DFT results

According to PBE, AlCr<sub>4</sub>CuTe<sub>8</sub> in F-43m (+2.4% [110] uniaxial strain, lateral dimensions fixed) has a largest spin moment on one atom of 3.005 μB, an energy relative to the unstrained cell of 3.825 meV/atom and a uniaxial stress, positive in tension of 1.922 GPa.